r2SCAN run on CaRhAs2 (Cmcm, #63) finished: Rh 4d PDOS per atom integrated over occupied states = 8.4, normalized first moment of the occupied Rh 4d projected density of states about EF = -2.95 eV, As 4s PDOS per atom integrated over occupied states = 1.7, normalized first moment of the occupied As 4s projected density of states about EF = -11.40 eV, As 4p PDOS per atom integrated over occupied states = 3.8, normalized first moment of the occupied As 4p projected density of states about EF = -3.64 eV
r2SCAN run on Y3Zn9Ga2 (Immm, #71) finished: absorption cross section per unit volume of a small sphere in water from 400 to 700 nm = 16 μm²/μm³, absorption cross section per unit volume of a small sphere in water from 700 to 1350 nm = 4.7 μm²/μm³
r2SCAN run on V2RhGa (I4/mmm) finished: bulk modulus B0 = 201 GPa
r2SCAN+U run on Li5CoCl8 (Cmmm, #65) finished: electron effective mass = 5.20 m0
r2SCAN+U run on yttrium nickelate (YNiO3) (R-3c, #167) finished: R(450 nm) = 12 %, R(550 nm) = 19 %, R(633 nm) = 18 %, R(650 nm) = 18 %
r2SCAN run on YbPtIn4 (Cmcm, #63) finished: Yb 5d PDOS per atom integrated over occupied states = 1.8, normalized first moment of the occupied Yb 5d projected density of states about EF = -3.34 eV, Yb 4f PDOS per atom integrated over occupied states = 13.8, normalized first moment of the occupied Yb 4f projected density of states about EF = -0.33 eV, Pt 5d PDOS per atom integrated over occupied states = 9.0, normalized first moment of the occupied Pt 5d projected density of states about EF = -3.62 eV
r2SCAN run on Ti3Mn (P4/mmm, #123) finished: Ti–Mn nearest-neighbor distance = 2.55 Å, closest Ti–Ti contact distance = 2.83 Å
r2SCAN run on HfTiAuIn (P4mm, #99) finished: ε2 at 0.5 eV excluding the intraband (Drude) term = 66, ε2 at 0.75 eV excluding the intraband (Drude) term = 39, ε2 at 1 eV excluding the intraband (Drude) term = 36, ε2 at 1.25 eV excluding the intraband (Drude) term = 26, ε2 at 1.5 eV excluding the intraband (Drude) term = 18, ε2 at 2 eV excluding the intraband (Drude) term = 15
r2SCAN run on LaRh4O8 (R-3m) finished: average La Bader charge = 2.20 e, average Rh Bader charge = 1.39 e, average O Bader charge = -0.97 e
r2SCAN run on PbHfSi2O7 (C2, #5) finished: E_above_hull = 45 meV/atom, atomization energy per atom = 6.41 eV per atom, crystallographic density Dx = 6.47 g cm⁻³, formation energy with SOC = -2.882 eV per atom
r2SCAN+U run on RbSrMnO4 (P212121, #19) finished: θCW = 4.0 K
r2SCAN+rVV10 shifted to the HSE06 gap run on C11H15Cl6NO3 (P21) finished: E_onset (direct absorption, α = 1/μm) = 6.04 eV, calculated energy difference ΔE (absorption onset minus band gap) = 0.73 eV, E_onset (direct absorption, α = 10/μm) = 6.56 eV, direct contribution to the absorption coefficient at 589 nm = 0.00 per μm, ideal solar cell efficiency for a 0.5 μm thick absorber with direct absorption only = 0.0 %
r2SCAN run on LiYbW2O8 (P2/c, #13) finished: average atomic basin volume of lithium from Bader analysis = 3.4 Å^3, average atomic basin volume of ytterbium from Bader analysis = 12.2 Å^3, average atomic basin volume of tungsten from Bader analysis = 9.0 Å^3, average atomic basin volume of oxygen from Bader analysis = 13.7 Å^3
r2SCAN run on ScMg2Pt (F-43m, #216) finished: free-carrier plasma energy without interband screening = 4.22 eV, energy of the lowest-lying plasmon = 12.98 eV, solar absorptivity of the opaque material = 47 %, T_lum (film thickness 10 nm) = 32 %, mean imaginary part of the interband dielectric function from 800 to 2500 nm = 20
r2SCAN+rVV10 run on BaAlSbSe4 (P21/m, #11) finished: EFG Vzz (Ba) = -5.48 ×10²¹ V/m², quadrupole asymmetry parameter for barium = 0.94, magnitude of the Ba quadrupole coupling constant = 31.3 MHz, highest Ba NQR frequency = 17.8 MHz, EFG Vzz (Al) = -1.40 ×10²¹ V/m², quadrupole asymmetry parameter for aluminum = 0.09
r2SCAN run on Fe3Ni4 (I4/mmm, #139) finished: free-carrier plasma energy without interband screening = 6.14 eV, lowest of the three principal unscreened plasma energies = 5.89 eV, −Re(ε)/Im(ε) at a wavelength of 633 nm = 0.28, solar absorptivity of the opaque material = 35 %, T_lum (film thickness 10 nm) = 20 %, bandwidth of hyperbolic dispersion = 0.00 eV
r2SCAN run on YAu7Zn5 (Imm2, #44) finished: absorption cross section per unit volume of a small sphere in water from 400 to 700 nm = 19 μm²/μm³, absorption cross section per unit volume of a small sphere in water from 700 to 1350 nm = 2.8 μm²/μm³
r2SCAN run on Mg3Sn7 (C2/m) finished: formation energy from the elements = 0.06 eV per atom
r2SCAN+rVV10 shifted to the HSE06 gap run on BaSrMgP2 (Cmc21, #36) finished: a-axis refractive index at 589 nm = 3.09, refractive index nb at 589 nm = 3.13, nc(589 nm) = 3.14
r2SCAN run on La5Cu6 (Cmmm, #65) finished: La 5d PDOS per atom integrated over occupied states = 2.3, normalized first moment of the occupied La 5d projected density of states about EF = -1.75 eV, La 4f PDOS per atom integrated over occupied states = 0.1, normalized first moment of the occupied La 4f projected density of states about EF = -1.58 eV, Cu 3d PDOS per atom integrated over occupied states = 9.7, normalized first moment of the occupied Cu 3d projected density of states about EF = -3.24 eV
r2SCAN run on Fe2CoIr9 (P4/mmm, #123) finished: N(EF) with SOC = 0.85 per eV per atom, E_coh with spin-orbit coupling = 5.99 eV per atom
r2SCAN run on TiMo5 (Cmmm, #65) finished: R(450 nm) = 58 %, R(550 nm) = 60 %, R(633 nm) = 62 %, R(650 nm) = 62 %
r2SCAN run on lithium nitridotungstate (Li6WN4) (P42/nmc, #137) finished: EFG Vzz (W) = 24.1 ×10²¹ V/m², quadrupole asymmetry parameter for tungsten = 0.00, EFG Vzz (N) = -1.59 ×10²¹ V/m², quadrupole asymmetry parameter for nitrogen = 0.86, magnitude of the N quadrupole coupling constant = 0.784 MHz, highest N NQR frequency = 0.756 MHz
r2SCAN run on Fe2NiPt4Cu (P4mm, #99) finished: magnitude of the Cu quadrupole coupling constant = 3.58 MHz, highest Cu NQR frequency = 1.79 MHz